First-principles data

Task: estimate the r2SCAN result for orthorhombic Ca2RuP4 (Pbca, no. 61).
Answer: slope of Eg versus pressure -18.2 meV/GPa, theoretical volume deformation potential of the band gap aV 1.62 eV, theoretical aV (lowest direct gap) 1.51 eV and bulk modulus 88.9 GPa